Crystal; Symmetry; System; Theory; Remark; Result
LuRuB₄; Pbam; r²SCAN geometry, c < a < b setting; GGA-PBEsol; -; "product ρλ of resistivity and mean free path (constant mean free path, along a) 24.4 ×10⁻¹⁶ Ω m²; product ρλ of resistivity and mean free path (constant mean free path, along b) 25.9 ×10⁻¹⁶ Ω m²; product ρλ of resistivity and mean free path (constant mean free path, along c) 31.0 ×10⁻¹⁶ Ω m²; product ρλ of resistivity and mean free path (constant mean free path, from the conductivity's mean over directions) 26.8 ×10⁻¹⁶ Ω m²"
YCuP₂; P4/nmm; r²SCAN geometry; LAK; -; "product ρλ of resistivity and mean free path (constant mean free path, along a) 13.3 ×10⁻¹⁶ Ω m²; product ρλ of resistivity and mean free path (constant mean free path, along c) 347 ×10⁻¹⁶ Ω m²; product ρλ of resistivity and mean free path (constant mean free path, from the conductivity's mean over directions) 19.6 ×10⁻¹⁶ Ω m²"
LiGe; I4₁/a; r²SCAN geometry; LAK; its Fermi surface is small, so slight doping could change this greatly; "product ρλ of resistivity and mean free path (constant mean free path, along a) 313 ×10⁻¹⁶ Ω m²; product ρλ of resistivity and mean free path (constant mean free path, along c) 378 ×10⁻¹⁶ Ω m²; product ρλ of resistivity and mean free path (constant mean free path, from the conductivity's mean over directions) 332 ×10⁻¹⁶ Ω m²"
ordered Mg₀.₆₂₅Hg₀.₃₇₅; P6₃/mcm; r²SCAN geometry; r²SCAN with spin–orbit coupling; -; "product ρλ of resistivity and mean free path (constant mean free path, along a) 20.8 ×10⁻¹⁶ Ω m²; product ρλ of resistivity and mean free path (constant mean free path, along c) 16.6 ×10⁻¹⁶ Ω m²; product ρλ of resistivity and mean free path (constant mean free path, from the conductivity's mean over directions) 19.2 ×10⁻¹⁶ Ω m²"
alpha-WB; I41/amd; r2SCAN structure; r²SCAN; -; "product ρλ of resistivity and mean free path (constant mean free path, along a) 9.25 ×10⁻¹⁶ Ω m²; product ρλ of resistivity and mean free path (constant mean free path, along c) 14.3 ×10⁻¹⁶ Ω m²; product ρλ of resistivity and mean free path (constant mean free path, from the conductivity's mean over directions) 10.5 ×10⁻¹⁶ Ω m²"
Mg₃Ni₂Ga; Fd-3m; r²SCAN geometry; r²SCAN; -; product ρλ of resistivity and mean free path (constant mean free path) 15.0 ×10⁻¹⁶ Ω m²
Hf₂CuSi₄; Cmcm; r²SCAN geometry, c < a < b setting; LAK; -; "product ρλ of resistivity and mean free path (constant mean free path, along a) 16.1 ×10⁻¹⁶ Ω m²; product ρλ of resistivity and mean free path (constant mean free path, along b) 51.5 ×10⁻¹⁶ Ω m²; product ρλ of resistivity and mean free path (constant mean free path, along c) 19.9 ×10⁻¹⁶ Ω m²; product ρλ of resistivity and mean free path (constant mean free path, from the conductivity's mean over directions) 22.8 ×10⁻¹⁶ Ω m²"
CaPtSb; Pnma; r²SCAN geometry, b < a < c setting; r²SCAN with spin–orbit coupling; -; "product ρλ of resistivity and mean free path (constant mean free path, along a) 31.4 ×10⁻¹⁶ Ω m²; product ρλ of resistivity and mean free path (constant mean free path, along b) 12.7 ×10⁻¹⁶ Ω m²; product ρλ of resistivity and mean free path (constant mean free path, along c) 27.1 ×10⁻¹⁶ Ω m²; product ρλ of resistivity and mean free path (constant mean free path, from the conductivity's mean over directions) 20.4 ×10⁻¹⁶ Ω m²"
LuNi₄Sn; F-43m; r²SCAN geometry; r²SCAN; -; product ρλ of resistivity and mean free path (constant mean free path) 15.8 ×10⁻¹⁶ Ω m²
Hf₅Sn₃; P6₃/mcm; r²SCAN geometry; r²SCAN with spin–orbit coupling; -; "product ρλ of resistivity and mean free path (constant mean free path, along a) 37.8 ×10⁻¹⁶ Ω m²; product ρλ of resistivity and mean free path (constant mean free path, along c) 18.3 ×10⁻¹⁶ Ω m²; product ρλ of resistivity and mean free path (constant mean free path, from the conductivity's mean over directions) 27.9 ×10⁻¹⁶ Ω m²"
sodium zinc antimonide (NaZnSb); P4/nmm; r²SCAN geometry; r²SCAN with spin–orbit coupling; "its Fermi surface is small, so slight doping could change this greatly; it has a gap, or nearly one, in some functional, so may be no metal"; "product ρλ of resistivity and mean free path (constant mean free path, along a) 115 ×10⁻¹⁶ Ω m²; product ρλ of resistivity and mean free path (constant mean free path, along c) 633 ×10⁻¹⁶ Ω m²; product ρλ of resistivity and mean free path (constant mean free path, from the conductivity's mean over directions) 158 ×10⁻¹⁶ Ω m²"
Nb₅Cu₄Si₄; I4/m; r²SCAN geometry; r²SCAN; -; "product ρλ of resistivity and mean free path (constant mean free path, along a) 31.6 ×10⁻¹⁶ Ω m²; product ρλ of resistivity and mean free path (constant mean free path, along c) 23.4 ×10⁻¹⁶ Ω m²; product ρλ of resistivity and mean free path (constant mean free path, from the conductivity's mean over directions) 28.3 ×10⁻¹⁶ Ω m²"
BaGaGe; P63/mmc; r2SCAN structure; r²SCAN; -; "product ρλ of resistivity and mean free path (constant mean free path, along a) 23.0 ×10⁻¹⁶ Ω m²; product ρλ of resistivity and mean free path (constant mean free path, along c) 30.2 ×10⁻¹⁶ Ω m²; product ρλ of resistivity and mean free path (constant mean free path, from the conductivity's mean over directions) 25.0 ×10⁻¹⁶ Ω m²"
HfNiSi; Pnma; r²SCAN geometry, b < a < c setting; LAK; -; "product ρλ of resistivity and mean free path (constant mean free path, along a) 153 ×10⁻¹⁶ Ω m²; product ρλ of resistivity and mean free path (constant mean free path, along b) 97.5 ×10⁻¹⁶ Ω m²; product ρλ of resistivity and mean free path (constant mean free path, along c) 135 ×10⁻¹⁶ Ω m²; product ρλ of resistivity and mean free path (constant mean free path, from the conductivity's mean over directions) 124 ×10⁻¹⁶ Ω m²"
orthorhombic copper germanium selenide; -; geometry optimized at the r²SCAN level, axis convention a < c < b; GGA-PBEsol; it has a gap, or nearly one, in some functional, so may be no metal; "product ρλ of resistivity and mean free path (constant mean free path, along a) 60.6 ×10⁻¹⁶ Ω m²; product ρλ of resistivity and mean free path (constant mean free path, along b) 199 ×10⁻¹⁶ Ω m²; product ρλ of resistivity and mean free path (constant mean free path, along c) 108 ×10⁻¹⁶ Ω m²; product ρλ of resistivity and mean free path (constant mean free path, from the conductivity's mean over directions) 97.5 ×10⁻¹⁶ Ω m²"
Hf₅NiSb₃; P6₃/mcm; r²SCAN geometry; LAK; -; "product ρλ of resistivity and mean free path (constant mean free path, along a) 32.0 ×10⁻¹⁶ Ω m²; product ρλ of resistivity and mean free path (constant mean free path, along c) 10.4 ×10⁻¹⁶ Ω m²; product ρλ of resistivity and mean free path (constant mean free path, from the conductivity's mean over directions) 18.9 ×10⁻¹⁶ Ω m²"